First-principles data

[r²SCAN+DMFT at 600 K with a fixed double counting] cubic ScFe (#221), double counting: fixed, bands: r2scan, kelvin: 600 (remark: with mostly assumed scattering): paramagnetic DMFT electronic thermal conductivity at 600 K = 40.0 W/(m K)
[r²SCAN+DMFT at 600 K] pyrite-type RuO₂, double counting: following, bands: r2scan, kelvin: 600 (remark: with mostly assumed scattering): paramagnetic DMFT electronic thermal conductivity at 600 K = 15.3 W/(m K)
[r²SCAN+DMFT at 600 K with a fixed double counting] D019 Ni₃Sn, double counting: fixed, bands: r2scan, kelvin: 600 (remark: with mostly assumed scattering): paramagnetic DMFT electronic thermal conductivity at 600 K = 36.0 W/(m K)
[r²SCAN+DMFT at 600 K with a fixed double counting] MgCo6GaGe5 (P-6m2), double counting: fixed, bands: r2scan, kelvin: 600 (remark: with mostly assumed scattering): paramagnetic DMFT electronic thermal conductivity at 600 K = 30.9 W/(m K)
[r²SCAN+DMFT at 600 K with a fixed double counting] ScCo2In (Pmma), double counting: fixed, bands: r2scan, kelvin: 600 (remark: with mostly assumed scattering): paramagnetic DMFT electronic thermal conductivity at 600 K = 20.2 W/(m K)
[r²SCAN+DMFT at 600 K with a fixed double counting] tetragonal Sr₇LaV₄O₁₆ (#99), double counting: fixed, bands: r2scan, kelvin: 600 (remark: with mostly assumed scattering): paramagnetic DMFT electronic thermal conductivity at 600 K = 4.3 W/(m K)
[r²SCAN+DMFT at 600 K with a fixed double counting] hexagonal CoRu₃ (#187) (remark: with mostly assumed scattering): paramagnetic DMFT electronic thermal conductivity at 600 K = 87.1 W/(m K)
[r²SCAN+DMFT at 600 K] orthorhombic TiIr₃O₈ (#71), double counting: following, bands: r2scan, kelvin: 600 (remark: with mostly assumed scattering): paramagnetic DMFT electronic thermal conductivity at 600 K = 7.7 W/(m K)